Computed values

Task: estimate the r2SCAN result for GaAu2Ca [Pnma].
Answer: σ_abs/V for a small spherical nanoparticle in water at λ = 400–700 nm 17 μm²/μm³ and σ_abs/V for a small spherical nanoparticle in water at λ = 700–1350 nm 4.8 μm²/μm³

Q: What does r2SCAN give for CdAuCe [P-62m]?
A: The σ_abs/V for a small spherical nanoparticle in water at λ = 400–700 nm is 22 μm²/μm³ and the σ_abs/V for a small spherical nanoparticle in water at λ = 700–1350 nm is 5.7 μm²/μm³.

Task: estimate the r2SCAN result for Ag2Mg3Ca2 [C2/m].
Answer: σ_abs/V for a small spherical nanoparticle in water at λ = 400–700 nm 25 μm²/μm³ and σ_abs/V for a small spherical nanoparticle in water at λ = 700–1350 nm 3.4 μm²/μm³

Task: estimate the r2SCAN result for Ga2Pt4NiSc [P4/mmm].
Answer: σ_abs/V for a small spherical nanoparticle in water at λ = 400–700 nm 13 μm²/μm³ and σ_abs/V for a small spherical nanoparticle in water at λ = 700–1350 nm 3.8 μm²/μm³

Task: estimate the r2SCAN result for AlZn14Ag [Amm2].
Answer: σ_abs/V for a small spherical nanoparticle in water at λ = 400–700 nm 5.0 μm²/μm³ and σ_abs/V for a small spherical nanoparticle in water at λ = 700–1350 nm 2.7 μm²/μm³

Task: estimate the r2SCAN result for In3SrBa2 [Cmmm].
Answer: σ_abs/V for a small spherical nanoparticle in water at λ = 400–700 nm 30 μm²/μm³ and σ_abs/V for a small spherical nanoparticle in water at λ = 700–1350 nm 7.3 μm²/μm³

Task: estimate the r2SCAN result for RhIr2Zn5 [I4/mmm].
Answer: σ_abs/V for a small spherical nanoparticle in water at λ = 400–700 nm 18 μm²/μm³ and σ_abs/V for a small spherical nanoparticle in water at λ = 700–1350 nm 5.3 μm²/μm³

Q: What does r2SCAN give for La2ZnGe3 [Fmmm]?
A: The σ_abs/V for a small spherical nanoparticle in water at λ = 400–700 nm is 17 μm²/μm³ and the σ_abs/V for a small spherical nanoparticle in water at λ = 700–1350 nm is 5.7 μm²/μm³.

Task: estimate the r2SCAN+rVV10 result for NbTaCSe2 [P3m1].
Answer: σ_abs/V for a small spherical nanoparticle in water at λ = 400–700 nm 13 μm²/μm³ and σ_abs/V for a small spherical nanoparticle in water at λ = 700–1350 nm 6.2 μm²/μm³

Task: estimate the r2SCAN result for Hf2B3 [Cmcm].
Answer: σ_abs/V for a small spherical nanoparticle in water at λ = 400–700 nm 13 μm²/μm³ and σ_abs/V for a small spherical nanoparticle in water at λ = 700–1350 nm 6.3 μm²/μm³

Q: What does r2SCAN give for Ni12SiB5 [Immm]?
A: The σ_abs/V for a small spherical nanoparticle in water at λ = 400–700 nm is 19 μm²/μm³ and the σ_abs/V for a small spherical nanoparticle in water at λ = 700–1350 nm is 4.6 μm²/μm³.

Task: estimate the r2SCAN result for Au4Mg2YCa [P4/mmm].
Answer: σ_abs/V for a small spherical nanoparticle in water at λ = 400–700 nm 40 μm²/μm³ and σ_abs/V for a small spherical nanoparticle in water at λ = 700–1350 nm 2.0 μm²/μm³

Task: estimate the r2SCAN result for ZnCuRuMg [Pmmm].
Answer: σ_abs/V for a small spherical nanoparticle in water at λ = 400–700 nm 15 μm²/μm³ and σ_abs/V for a small spherical nanoparticle in water at λ = 700–1350 nm 5.2 μm²/μm³

Q: What does r2SCAN give for ZnPt2Hf [Pmmn]?
A: The σ_abs/V for a small spherical nanoparticle in water at λ = 400–700 nm is 14 μm²/μm³ and the σ_abs/V for a small spherical nanoparticle in water at λ = 700–1350 nm is 4.8 μm²/μm³.

Q: What does r2SCAN give for Al3RhSc3Ge2 [P-62m]?
A: The σ_abs/V for a small spherical nanoparticle in water at λ = 400–700 nm is 11 μm²/μm³ and the σ_abs/V for a small spherical nanoparticle in water at λ = 700–1350 nm is 3.8 μm²/μm³.

Q: What does r2SCAN give for PtFeW2 [P4/mmm]?
A: The σ_abs/V for a small spherical nanoparticle in water at λ = 400–700 nm is 9.9 μm²/μm³ and the σ_abs/V for a small spherical nanoparticle in water at λ = 700–1350 nm is 3.2 μm²/μm³.

Task: estimate the r2SCAN result for AgCu2La3 [P-3m1].
Answer: σ_abs/V for a small spherical nanoparticle in water at λ = 400–700 nm 24 μm²/μm³ and σ_abs/V for a small spherical nanoparticle in water at λ = 700–1350 nm 7.7 μm²/μm³

Q: What does r2SCAN give for Al3CoMn2 [P4/mmm]?
A: The σ_abs/V for a small spherical nanoparticle in water at λ = 400–700 nm is 17 μm²/μm³ and the σ_abs/V for a small spherical nanoparticle in water at λ = 700–1350 nm is 5.8 μm²/μm³.

Q: What does r2SCAN give for CuPd2Mg6 [P-3m1]?
A: The σ_abs/V for a small spherical nanoparticle in water at λ = 400–700 nm is 21 μm²/μm³ and the σ_abs/V for a small spherical nanoparticle in water at λ = 700–1350 nm is 3.8 μm²/μm³.

Task: estimate the r2SCAN result for YMgTl [P-62m].
Answer: σ_abs/V for a small spherical nanoparticle in water at λ = 400–700 nm 14 μm²/μm³ and σ_abs/V for a small spherical nanoparticle in water at λ = 700–1350 nm 3.5 μm²/μm³

Q: What does r2SCAN give for SnAlNb14 [P4/mmm]?
A: The σ_abs/V for a small spherical nanoparticle in water at λ = 400–700 nm is 13 μm²/μm³ and the σ_abs/V for a small spherical nanoparticle in water at λ = 700–1350 nm is 3.3 μm²/μm³.

Q: What does r2SCAN give for Ga2Zn4Y3 [C2/m]?
A: The σ_abs/V for a small spherical nanoparticle in water at λ = 400–700 nm is 23 μm²/μm³ and the σ_abs/V for a small spherical nanoparticle in water at λ = 700–1350 nm is 6.7 μm²/μm³.

Q: What does r2SCAN give for Au3Si [Pmmn]?
A: The σ_abs/V for a small spherical nanoparticle in water at λ = 400–700 nm is 16 μm²/μm³ and the σ_abs/V for a small spherical nanoparticle in water at λ = 700–1350 nm is 3.0 μm²/μm³.

Q: What does r2SCAN give for Ag5Ba [P6/mmm]?
A: The σ_abs/V for a small spherical nanoparticle in water at λ = 400–700 nm is 52 μm²/μm³ and the σ_abs/V for a small spherical nanoparticle in water at λ = 700–1350 nm is 4.3 μm²/μm³.

Q: What does r2SCAN give for Zn2PdRh2NiMg2 [P-4m2]?
A: The σ_abs/V for a small spherical nanoparticle in water at λ = 400–700 nm is 20 μm²/μm³ and the σ_abs/V for a small spherical nanoparticle in water at λ = 700–1350 nm is 5.8 μm²/μm³.

Q: What does r2SCAN give for Zn5Pt3Ba2 [Ibam]?
A: The σ_abs/V for a small spherical nanoparticle in water at λ = 400–700 nm is 23 μm²/μm³ and the σ_abs/V for a small spherical nanoparticle in water at λ = 700–1350 nm is 5.4 μm²/μm³.

Task: estimate the r2SCAN result for AlRh5Y2B2 [P4/mbm].
Answer: σ_abs/V for a small spherical nanoparticle in water at λ = 400–700 nm 14 μm²/μm³ and σ_abs/V for a small spherical nanoparticle in water at λ = 700–1350 nm 6.4 μm²/μm³

Task: estimate the r2SCAN result for ZnRh5Sc6 [Immm].
Answer: σ_abs/V for a small spherical nanoparticle in water at λ = 400–700 nm 23 μm²/μm³ and σ_abs/V for a small spherical nanoparticle in water at λ = 700–1350 nm 5.6 μm²/μm³

Task: estimate the r2SCAN result for FeIr3Al4 [P4/mmm].
Answer: σ_abs/V for a small spherical nanoparticle in water at λ = 400–700 nm 16 μm²/μm³ and σ_abs/V for a small spherical nanoparticle in water at λ = 700–1350 nm 7.8 μm²/μm³

Task: estimate the r2SCAN result for ZnRu2Zr3 [P4/mmm].
Answer: σ_abs/V for a small spherical nanoparticle in water at λ = 400–700 nm 13 μm²/μm³ and σ_abs/V for a small spherical nanoparticle in water at λ = 700–1350 nm 3.6 μm²/μm³

Task: estimate the r2SCAN result for Co3GeSi2 [P6/mmm].
Answer: σ_abs/V for a small spherical nanoparticle in water at λ = 400–700 nm 20 μm²/μm³ and σ_abs/V for a small spherical nanoparticle in water at λ = 700–1350 nm 2.7 μm²/μm³

Q: What does r2SCAN give for Ru2Ge [Pnma]?
A: The σ_abs/V for a small spherical nanoparticle in water at λ = 400–700 nm is 11 μm²/μm³ and the σ_abs/V for a small spherical nanoparticle in water at λ = 700–1350 nm is 3.3 μm²/μm³.